Simulation summary

rev-vdW-DF2 run on GeSb2S2Te2 (R3m, rhombohedral) finished: volume per atom = 27 Å³/atom
hybrid DFT (HSE06) run on NaCl-type BaO, (001) surface plane, 8.4 Å thin film finished: computed bandgap energy = 2.9 eV [experiment: bulk BaO (Fm-3m): band gap = 4.2 eV (single crystal)]
DFT (r2SCAN) run on ordered LiMg0.75Cd0.25 (R-3m, rhombohedral), Cu replacing Mg (8-fold site), 1 out of 12 finished: cell length a = 4.718 Å, c-axis length = 23.09 Å, average distance from the dopant site to its 8 nearest neighbors = 2.761 Å, volume change per atom = -2.778 %
PET-OMat-S+D3(BJ) (machine-learned potential) run on W2MoS5Se (Cm) finished: G_VRH = 36.99 GPa, Hill-averaged Young's modulus = 90.94 GPa, ν (Hill average) = 0.229
SevenNet-l3i5 (machine-learned potential) run on Zr3Ge3N8 (R3, rhombohedral), neutral N vacancy defect (next to 1 Ge), relative to the pure elements, supercell of 28 atoms finished: energy of formation = 1.6 eV
PBE0@PBE run on LiGaS2 (Pna21), (100) surface, 9.8 Å film finished: IP = 7.2 eV
PET-OMAD-S (machine-learned potential) run on niobium tungsten oxide NbWO4 (Cmmm, orthorhombic), neutral W vacancy defect, relative to the pure elements, supercell of 24 atoms finished: energy of formation = 1.1 eV
DFT (PBEsol) run on TiGe2O6 (C2, monoclinic), (001) surface plane, 11.6 Å thin film finished: avg. NN distance rNN = 1.744 Å, slab thickness between the outermost nuclei = 9.323 Å, minimum nearest-neighbour distance = 1.720 Å